{"formula": "reaction Ti(N(CH3)2)3(Cp)* → Ti(N(CH3)2)2(Cp)* + N(CH3)2* on Si-terminated TiSi(210) (axes b < c < a)", "xc": "harmonic transition-state theory on RPBE//rev-vdW-DF2", "lg(k_rev/s⁻¹) at 300 °C, site-normalised, unit coverages": 2.6, "base-10 logarithm of the reactive sticking coefficient at 300 °C": -20.7}
{"formula": "the reaction Si2H6* → SiH3SiH2* + H* on Ni/Si-terminated NiSi(111) precovered with 1.9 (Cp) per nm²", "case": "1.54 nm² cell", "xc": "harmonic transition-state theory on RPBE//rev-vdW-DF2", "remark": "getting through the layer probably has a higher barrier", "lg(k_rev/s⁻¹) at 300 °C, site-normalised, unit coverages": -0.3, "decadic logarithm of the reactive sticking coefficient at 300 °C in the absence of blocking by the layer": -7.3}
{"formula": "MoO(OH)I₂(ads) → MoOI₂(ads) + OH(ads) on Mo(111)", "xc": "harmonic transition-state theory on RPBE//rev-vdW-DF2", "remark": "a bond is so stretched that an adsorbate may be little more than its pieces", "lg(k_rev/s⁻¹) at 300 °C, site-normalised, unit coverages": 11.9}
{"formula": "dissociation of adsorbed Si₃H₈ into SiH₃SiHSiH₃* and H* on the Co/Si-terminated (100) surface of CoSi at an EtCp precoverage of 1.9 nm⁻²", "case": "1.56 nm² surface supercell", "xc": "harmonic transition-state theory on rev-vdW-DF2", "remark": "this method missed its lab check on clean surfaces' barriers; the barrier may be too high, as the path starts above the reactants' lowest state", "lg(k_rev/s⁻¹) at 300 °C, site-normalised, unit coverages": 4.4, "decadic logarithm of the reactive sticking coefficient at 300 °C in the absence of blocking by the layer": 0.0}
{"formula": "the reaction SiH2Cl2* → SiH2Cl* + Cl* on Ru/Si-terminated CsCl-type RuSi(110) precovered with 7.2 Cl per nm²", "case": "0.97 nm² cell", "xc": "harmonic transition-state theory on rev-vdW-DF2", "remark": "this method missed its lab check on clean surfaces' barriers; the saddle has no imaginary mode on a rigid slab; the surface itself rearranges; the layer rearranges into a higher form than its reference, and a lower one may exist; the saddle is mainly another motion than the bond's breaking", "lg(k_rev/s⁻¹) at 300 °C, site-normalised, unit coverages": 8.1, "decadic logarithm of the reactive sticking coefficient at 300 °C in the absence of blocking by the layer": -6.4}
{"formula": "surface reaction Si₃H₈* + I* ⟶ SiH₃SiH₂SiH₂* + HI* over Si-terminated NbSi₂(101̄2) with 5.2 nm⁻² of preadsorbed I", "case": "1.53 nm² surface supercell", "xc": "harmonic transition-state theory on r2SCAN+rVV10//rev-vdW-DF2", "remark": "the same calculation in rev-vdW-DF2 missed its lab check on clean surfaces' barriers; the layer rearranges into a higher form than its reference, and a lower one may exist; the barrier may be too high, as the path starts above the reactants' lowest state; the surface itself rearranges", "lg(k_rev/s⁻¹) at 300 °C, site-normalised, unit coverages": 0.5}
{"formula": "reaction Al(CH3CH(CH2)CH3)2(acac)* → Al(CH3CH(CH2)CH3)2* + acac* on Al/Cu-terminated θ-CuAl2(101)", "case": "acac: acetylacetonate", "xc": "harmonic transition-state theory on r2SCAN+rVV10//rev-vdW-DF2", "remark": "the same calculation in rev-vdW-DF2 missed its lab check on barriers", "lg(k_rev/s⁻¹) at 300 °C, site-normalised, unit coverages": 10.4, "base-10 logarithm of the reactive sticking coefficient at 300 °C": 0.0}
{"formula": "the reaction Si3H8* → SiH3SiHSiH3* + H* on Si-terminated CoSi2(111) precovered with 1.3 iPr-amd per nm²", "case": "1.49 nm² cell, iPr-amd: N,N'-diisopropylacetamidinate", "xc": "harmonic transition-state theory on RPBE//rev-vdW-DF2", "remark": "an adsorbed state may be short-lived", "lg(k_rev/s⁻¹) at 300 °C, site-normalised, unit coverages": -0.4}
{"formula": "the reaction SiBr3N(CH3)2* → N(CH3)2* + SiBr3* on Mo/Si-terminated tetragonal MoSi2(110)", "xc": "harmonic transition-state theory on optB88-vdW//rev-vdW-DF2", "remark": "the same calculation in rev-vdW-DF2 missed its lab check on barriers; only an estimate, as no saddle converged", "lg(k_rev/s⁻¹) at 300 °C, site-normalised, unit coverages": 2.8, "base-10 logarithm of the reactive sticking coefficient at 300 °C": 0.0}
{"formula": "the reaction SiH2Cl2* → SiH2Cl* + Cl* on Ni-terminated δ-Ni2Si(100) (axes b < a < c) precovered with 5.7 CO per nm²", "case": "1.05 nm² cell", "xc": "harmonic transition-state theory on rev-vdW-DF2", "remark": "this method missed its lab check on clean surfaces' barriers; the layer rearranges into a higher form than its reference, and a lower one may exist; the barrier may be too high, as the path starts above the reactants' lowest state; the saddle has no imaginary mode on a rigid slab; the barrier may be too low, as DFT didn't follow the whole path", "lg(k_rev/s⁻¹) at 300 °C, site-normalised, unit coverages": 3.2}
{"formula": "SiH₂Cl₂* → SiHCl₂* + H* on the Si-terminated tetragonal WSi₂(112) surface with 4.8 CH₃/nm² preadsorbed", "case": "1.24 nm² surface supercell", "xc": "harmonic transition-state theory on optB88-vdW//rev-vdW-DF2", "remark": "the same calculation in rev-vdW-DF2 missed its lab check on clean surfaces' barriers; the surface itself rearranges; the layer rearranges into a higher form than its reference, and a lower one may exist; the saddle is mainly another motion than the bond's breaking", "lg(k_rev/s⁻¹) at 300 °C, site-normalised, unit coverages": 1.8}
{"formula": "reaction Ti(Cp)* → Ti(cyclo[CCHCHCHCH])* + H* on Si/Ti-terminated Ti5Si3(0001)", "xc": "harmonic transition-state theory on r2SCAN+rVV10//rev-vdW-DF2", "remark": "the same calculation in rev-vdW-DF2 missed its lab check on barriers; run without spin, with rev-vdW-DF2's change with spin added; the program warned about an electronic state", "lg(k_rev/s⁻¹) at 300 °C, site-normalised, unit coverages": -0.8}